DFT (r2SCAN) predicts that Al₄Ge₂NiSr₂ (I4/mmm, no. 139) has a plasma energy of 1.75 eV, a Fermi velocity vF (rms) of 3.66 ×10⁵ m/s, a ρ0λ product of 66.7 ×10⁻¹⁶ Ω m², a plasma frequency along the direction where it is lowest of 1.04 eV, a maximum Drude plasma frequency of 2.02 eV and a ρλ product along the best axis of 52.7 ×10⁻¹⁶ Ω m².
DFT (r2SCAN) gives Ga₂MnNi (P4/mmm, no. 123) a plasma energy of 5.58 eV, a Fermi velocity vF (rms) of 5.91 ×10⁵ m/s, a ρ0λ product of 10.3 ×10⁻¹⁶ Ω m², a plasma frequency along the direction where it is lowest of 5.02 eV, a maximum Drude plasma frequency of 6.57 eV and a ρλ product along the best axis of 9.38 ×10⁻¹⁶ Ω m².
DFT (r2SCAN) gives GaRh₂Y₄ (R3̄m, no. 166) a plasma energy of 3.45 eV, a Fermi velocity vF (rms) of 4.32 ×10⁵ m/s, a ρ0λ product of 18.6 ×10⁻¹⁶ Ω m², a plasma frequency along the direction where it is lowest of 3.38 eV, a maximum Drude plasma frequency of 3.58 eV and a ρλ product along the best axis of 16.6 ×10⁻¹⁶ Ω m².
DFT (r2SCAN) predicts that Ca2Pd3Ga5 (Ibam) has a plasma energy of 3.63 eV, a Fermi velocity vF (rms) of 5.04 ×10⁵ m/s, a ρ0λ product of 20.1 ×10⁻¹⁶ Ω m², a plasma frequency along the direction where it is lowest of 3.32 eV, a maximum Drude plasma frequency of 4.04 eV and a ρλ product along the best axis of 16.9 ×10⁻¹⁶ Ω m².
DFT (r2SCAN) predicts that La₆Ru₂Sn (C2/m, no. 12) has a plasma energy of 2.66 eV, a Fermi velocity vF (rms) of 3.20 ×10⁵ m/s, a ρ0λ product of 23.7 ×10⁻¹⁶ Ω m², a plasma frequency along the direction where it is lowest of 2.32 eV, a maximum Drude plasma frequency of 2.96 eV and a ρλ product along the best axis of 19.8 ×10⁻¹⁶ Ω m².
DFT (r2SCAN) predicts that Al₃NiRu₂U₃ (P6̄2m, no. 189) has a plasma energy of 1.21 eV, a Fermi velocity vF (rms) of 1.67 ×10⁵ m/s, a ρ0λ product of 60.9 ×10⁻¹⁶ Ω m², a plasma frequency along the direction where it is lowest of 1.20 eV, a maximum Drude plasma frequency of 1.24 eV and a ρλ product along the best axis of 59.0 ×10⁻¹⁶ Ω m².
DFT (r2SCAN) predicts that Ca3Ru (Pnma) has a plasma energy of 2.05 eV, a Fermi velocity vF (rms) of 2.81 ×10⁵ m/s, a ρ0λ product of 35.3 ×10⁻¹⁶ Ω m², a plasma frequency along the direction where it is lowest of 1.61 eV, a maximum Drude plasma frequency of 2.33 eV and a ρλ product along the best axis of 29.3 ×10⁻¹⁶ Ω m².
DFT (r2SCAN) predicts that Na4Ag (I41/a) has a plasma energy of 4.14 eV, a Fermi velocity vF (rms) of 7.40 ×10⁵ m/s, a ρ0λ product of 21.8 ×10⁻¹⁶ Ω m², a plasma frequency along the direction where it is lowest of 4.12 eV, a maximum Drude plasma frequency of 4.17 eV and a ρλ product along the best axis of 21.7 ×10⁻¹⁶ Ω m².
DFT (r2SCAN) predicts that CoSn₂Ti₆ (P6̄2m, no. 189) has a plasma energy of 1.92 eV, a Fermi velocity vF (rms) of 2.23 ×10⁵ m/s, a ρ0λ product of 34.9 ×10⁻¹⁶ Ω m², a plasma frequency along the direction where it is lowest of 0.93 eV, a maximum Drude plasma frequency of 3.06 eV and a ρλ product along the best axis of 16.1 ×10⁻¹⁶ Ω m².
r2SCAN+rVV10 gives La₅SbTe₅ (C2/m, no. 12) a plasma energy of 2.92 eV, a Fermi velocity vF (rms) of 5.66 ×10⁵ m/s, a ρ0λ product of 33.6 ×10⁻¹⁶ Ω m², a plasma frequency along the direction where it is lowest of 2.52 eV, a maximum Drude plasma frequency of 3.25 eV and a ρλ product along the best axis of 27.9 ×10⁻¹⁶ Ω m².
DFT (r2SCAN) predicts that As₄MoV (Cm, no. 8) has a plasma energy of 2.42 eV, a Fermi velocity vF (rms) of 3.74 ×10⁵ m/s, a ρ0λ product of 32.9 ×10⁻¹⁶ Ω m², a plasma frequency along the direction where it is lowest of 1.85 eV, a maximum Drude plasma frequency of 3.16 eV and a ρλ product along the best axis of 21.0 ×10⁻¹⁶ Ω m².
DFT (r2SCAN) predicts that AlCo₃Y₃ (Cmcm, no. 63) has a plasma energy of 2.52 eV, a Fermi velocity vF (rms) of 2.94 ×10⁵ m/s, a ρ0λ product of 25.5 ×10⁻¹⁶ Ω m², a plasma frequency along the direction where it is lowest of 1.82 eV, a maximum Drude plasma frequency of 3.33 eV and a ρλ product along the best axis of 15.6 ×10⁻¹⁶ Ω m².